Calculated properties

r2SCAN run on tetragonal intermetallic Ta4FeNi (P4/mcc, no. 124) finished: magnetization M = 0.13 μB per atom
r2SCAN run on cubic manganese cobalt iridium germanide (MnCoIrGe) (F-43m, no. 216) finished: formation energy = -0.35 eV per atom
r2SCAN run on tetragonal W2SiP (P4mm, no. 99) finished: number of 5d electrons per tungsten atom in filled states = 5.2, W 5d-band center vs. EF (occupied states) = -3.30 eV, number of 3p electrons per silicon atom in filled states = 2.7, Si 3p-band center vs. EF (occupied states) = -4.74 eV, number of 3p electrons per phosphorus atom in filled states = 3.4, P 3p-band center vs. EF (occupied states) = -5.55 eV
r²SCAN+rVV10 run on orthorhombic CrSI (Pmmn, no. 59) finished: formation energy = -0.86 eV per atom
r²SCAN+rVV10 run on rhombohedral PtSeS (R-3m, no. 166) finished: electron DOS effective mass = 1.7 m_e, conduction-band effective DOS at 300 K = 5.7e+19 cm^-3, energy difference between the first and second conduction bands = 0.59 eV, hole effective mass = 0.98 m_e, valence band DOS mass = 3.9 m_e, effective density of states for holes at T = 300 K = 2e+20 cm^-3
r2SCAN run on tetragonal intermetallic Ti8In (I4/mmm, no. 139) finished: electric field gradient Vzz at In = -2.23 ×10²¹ V/m², η of the EFG at In = 0.10, In quadrupolar coupling magnitude = 41.6 MHz, max. NQR freq. (In) = 6.93 MHz
r²SCAN+rVV10 run on triclinic C12H8O3S (P-1, no. 2) finished: energy above the hull (EAH) = 269 meV atom⁻¹, cohesive energy per atom = 5.28 eV per atom, ρ = 1.63 g/cc
r2SCAN run on monoclinic silver titanium vanadium selenide (Ag2TiV2Se6) (C2/m, no. 12) finished: number of 4d electrons per silver atom in filled states = 9.8, Ag 4d-band center vs. EF (occupied states) = -3.93 eV, number of 3d electrons per titanium atom in filled states = 2.7, Ti 3d-band center vs. EF (occupied states) = -2.90 eV, number of 3d electrons per vanadium atom in filled states = 3.7, V 3d-band center vs. EF (occupied states) = -1.69 eV
r²SCAN+rVV10 run on triclinic PtC10N2H8Cl2F2 (P-1, no. 2) finished: pressure coefficient of the band gap dE_g/dP = -37.8 meV/GPa, calculated ∂Eg/∂(ln V) = 0.49 eV, calculated logarithmic volume derivative of the minimum direct bandgap = 0.27 eV, bulk modulus −V(∂P/∂V) = 12.9 GPa
r²SCAN shifted to the HSE06 gap run on monoclinic AgGaOS (P21/c, no. 14) finished: long-wavelength refractive index = 2.30, electronic part of the relative permittivity (εel) = 5.27, refractive index at 589 nm = 2.48, birefringence in the long-wavelength limit = 0.165, refractive-index anisotropy at 589 nm = 0.205, energy at which direct absorption first reaches 1 per micrometre = 2.37 eV
r2SCAN run on tetragonal intermetallic Y2Ir3CuGa4 (P-4m2, no. 115) finished: average volume per atom = 17.6 A^3/atom
r2SCAN run on cubic NiS2 finished: number of 3d electrons per nickel atom in filled states = 8.5, mean energy of the filled nickel 3d states measured from the valence band edge = -2.76 eV, number of 3p electrons per sulfur atom in filled states = 4.5, mean energy of the filled sulfur 3p states measured from the valence band edge = -4.54 eV
r2SCAN run on Rb2LiAl3H12 (R-3m) finished: Li quadrupolar coupling magnitude = 0.0082 MHz, max. NQR freq. (Li) = 0.0041 MHz, electric field gradient Vzz at Al = -3.35 ×10²¹ V/m², η of the EFG at Al = 0.23, Al quadrupolar coupling magnitude = 11.9 MHz, max. NQR freq. (Al) = 3.52 MHz
r2SCAN run on Na8As2S (C2/m) finished: electron DOS effective mass = 0.14 m_e, conduction-band effective DOS at 300 K = 1.4e+18 cm^-3, energy difference between the first and second conduction bands = 1.88 eV, hole effective mass = 0.88 m_e, valence band DOS mass = 1.9 m_e, effective density of states for holes at T = 300 K = 6.5e+19 cm^-3
r2SCAN run on orthorhombic Pd4GeSi (Pnma, no. 62) finished: unscreened plasma frequency = 3.60 eV, RMS Fermi velocity = 6.18 ×10⁵ m/s, figure of merit ρ0λ = 24.7 ×10⁻¹⁶ Ω m², smallest principal plasma frequency = 3.55 eV, ωp,max = 3.68 eV, resistivity scaling figure of merit ρλ for the best axis = 23.3 ×10⁻¹⁶ Ω m²
r²SCAN+rVV10 run on monoclinic C15H11I2MnN3 (C2/c, no. 15) finished: number of 1s electrons per hydrogen atom in filled states = 0.6, mean energy of the filled hydrogen 1s states measured from the valence band edge = -6.79 eV, number of 5p electrons per iodine atom in filled states = 5.6, mean energy of the filled iodine 5p states measured from the valence band edge = -1.48 eV